DFT results

| Crystal | Space group | System | Theory | Remark | E_surf [J m-2] |
|---|---|---|---|---|---|
| tetragonal NaFeP (1 0 1) surface | P4/nmm | 6.5 Å film | DFT-r2SCAN | doubtful: it includes the strain energy of another functional's geometry | 0.98 |
| tetragonal La3Ti2N6 (1 0 1) surface | I4/mmm | 11.6 Å film | DFT (LDA) | doubtful: it includes the strain energy of another functional's geometry | 1.48 |
| monoclinic ScNbO4 (0 1 0) surface | C2/c | 10.5 Å film | DFT-PBEsol | doubtful: the cells may differ in a second way, such as a distortion that only some of them made, so their differences needn't come from the stated change | 1.04 |
| tetragonal MgSc2Fe (1 1 0) surface | P4/mmm | 11.0 Å film | MACE-MPA-0 (machine-learned potential) | - | 1.18 |
| Ni6In2N | Fm-3m | (111) surface, 8.7 Å film | DFT-PBEsol | - | 1.40 |
| tetragonal Zr2Rh2Au (1 0 0) surface | P4/mbm | 11.0 Å film | DFT-HSE06 | doubtful: it includes the strain energy of another functional's geometry | 1.86 |
| cubic CoNiZn2 (1 1 0) surface | Fm-3m | 4.0 Å film | DFT-PBEsol | - | 1.79 |
| trigonal BaAl2Ti2O8 (10-11) surface | P-3 | 12.3 Å film | HSEsol+SOC | doubtful: it includes the strain energy of another functional's geometry | 0.83 |